DFT results

With SOGGA, we obtain for Mg3AlB8 (P6/mmm) an electronic density of states near the Fermi level (within about 0.4 eV) of 0.191 states/eV per atom.
Calculations on monoclinic Ag₂AlGaTe₄ (P2₁) with PBEsol yield an average volume per atom of 28.9 A^3/atom.
With N12, we obtain for orthorhombic SnPtS₂Te₂(110) surface (Imm2) (slab thickness = 10.8 Å) (remark: doubtful: it includes the strain energy of another functional's geometry) a surface energy γ of 0.35 J m-2.
With SevenNet-l3i5 (machine-learned potential), we obtain for Fe substituting for Ru (8-fold site) in Ru2RhCoAl4 (R3m) (1 in 8) a ΔE_sub of 0.84 eV.
Calculations on the (10-10) surface of IrCo4Pt (P-3m1) (11.3 Å film) with r²SCAN yield a surface energy γ of 2.24 J m-2.
With PBEsol, we obtain for the (11-20) surface of AcScTeO6 (P312) (5.4 Å film) a surface energy γ of 1.10 J m-2.
With PBEsol, we obtain for a neutral Al monovacancy (site 2 of 2) in monoclinic Al₂SnWO₈ (Cm) (36 atoms/cell) an avg. 1NN radial relaxation around the defect (+ outward, − inward) of 0.161 angstrom and a max. displacement of host atoms of 0.418 angstrom.
With BEEF-vdW, we obtain for Ta₂AlC MAX phase(101̄0) surface (P6₃/mmc) (slab thickness = 13.3 Å) an E_vac − E_F of 4.41 eV.
Calculations on Bi substituting for Sn in SnGaF5 (C2/c) (1 in 4) with PBEsol yield a net spin magnetic moment per cell of 1 μB and a largest local magnetic moment (spin contribution) of 0.174 μB.
Calculations on a Bi atom occupying a S lattice site in tetragonal Ag₃AsS₄ (I4̄2m) (1 of 32 replaced) with PBEsol+D3(BJ) (remark: doubtful: it includes the strain energy of another functional's geometry) yield a ΔE_sub of 1.48 eV.
Calculations on a neutral Sn monovacancy in tetragonal Li₂MnSnSe₄ (I4̄) (32-atom supercell, elemental reference states) with MACE-MPA-0 (machine-learned potential) yield a defect formation energy of 3.35 eV.
Calculations on rhombohedral BaSrMn₂F₁₂ (R3̄m) with HSE06 yield a computed energy band gap of 5.21 eV.
With PBEsol, we obtain for hexagonal NaGeP(112̄0) surface (P6₃mc) (slab thickness = 9.0 Å) a surface energy γ of 0.77 J m-2.
With r²SCAN, we obtain for orthorhombic Y₂ScN₃(010) surface (Immm) (slab thickness = 9.5 Å) an E_vac − E_VBM of 3.32 eV.
Calculations on tetragonal RuRh₂Pt (P4mm) with LDA (remark: doubtful: it includes the strain energy of another functional's geometry) yield an enthalpy of formation of 0.02 eV/atom.
Calculations on a (010)-oriented film of NiYb (≈10 Å thick, Ni → Ag substitution at the outermost Ni sites) with r²SCAN yield an E_vac − E_F of 3.36 eV.